DFT results

HfO2 (P42/nmc), Mg on Hf's site
functional: r2SCAN with HSE06 band edges
remark: a further charge may be stable
highest stable charge state: 2 e
lowest stable net charge: -2 e

cristobalite-like GeSe2 (I-42d), B on Ge's site
functional: r2SCAN+rVV10 with HSE06 band edges
remark: this method missed its lab check
highest stable charge state: 1 e
lowest stable net charge: -1 e

α-SnO (P4/nmm, tetragonal), Ta interstitial (Ta_i)
functional: HSE
remark: a lower state may be missing; a charge may not be stable; this method missed its lab check
highest stable charge state: 3 e

beta-MoSi2 (P6222), B on Si's site
functional: HSE
remark: this method missed its lab check
highest stable charge state: 0.00 e
lowest stable net charge: -1 e

cubic In3AlAs4 (P-43m, cubic), Cu interstitial (Cu_i), an ordered alloy
functional: DD-RSH-CAM
remark: a lower state may be missing; this method missed its lab check
highest stable charge state: 1 e
lowest stable net charge: 0.00 e

α-AlF3, substitutional Mo impurity at the Al site (Mo_Al)
functional: r2SCAN with HSE06 band edges
remark: the carriers may be the host's own; a charge may not be stable
highest stable charge state: 3 e

monoclinic As2Se3 (P21/c, monoclinic), substitutional In impurity at the As site (In_As), on the 4e site with 3 Se neighbours at a mean 2.42 Å
functional: DD-RSH-CAM
remark: a further charge may be stable
highest stable charge state: 0.00 e

α-Ga2O3 (R-3c, rhombohedral), substitutional Zr impurity at the Ga site (Zr_Ga)
functional: DD-RSH-CAM
remark: this method missed its lab check
highest stable charge state: 1 e
lowest stable net charge: 0.00 e

alpha-TeO2 (P41212, tetragonal), F interstitial (F_i)
functional: DD-RSH-CAM
remark: a lower state may be missing; this method missed its lab check
highest stable charge state: 1 e
lowest stable net charge: -1 e

zinc-blende InAs (F-43m), H on As's site
functional: r2SCAN+rVV10 with HSE06 band edges
remark: a charge may not be stable; a lower state may be missing; a further charge may be stable; this method missed its lab check
highest stable charge state: 2 e

zinc blende GeSi, substitutional P impurity at the Si site (P_Si)
functional: DD-RSH-CAM
remark: this method missed its lab check
highest stable charge state: 1 e
lowest stable net charge: 0.00 e

diamond-cubic Ge (Fd-3m, cubic), substitutional Cl (Cl_Ge)
functional: DD-RSH-CAM
remark: this method missed its lab check
highest stable charge state: 1 e
lowest stable net charge: -1 e

diamond (C), Mn on C's site
functional: r2SCAN with HSE06 band edges
remark: this method missed its lab check
highest stable charge state: 1 e
lowest stable net charge: -1 e

orthorhombic HfZrO4 (Cmmm, orthorhombic), substitutional F impurity at the O site (F_O), on the 4g site with 1 Hf + 2 Zr neighbours at a mean 2.10 Å
functional: DD-RSH-CAM
remark: a lower state may be missing; a further charge may be stable; this method missed its lab check
highest stable charge state: 1 e

antiferroelectric PbZrO3, substitutional Au impurity at the Zr site (Au_Zr)
functional: r2SCAN with HSE06 band edges
remark: a further charge may be stable
highest stable charge state: 1 e
lowest stable net charge: -3 e

4H-SiC (P63mc), Ca on Si's site, on the 2a site with 4 C neighbours at a mean 1.88 Å
functional: r2SCAN with HSE06 band edges
highest stable charge state: 1 e
lowest stable net charge: -2 e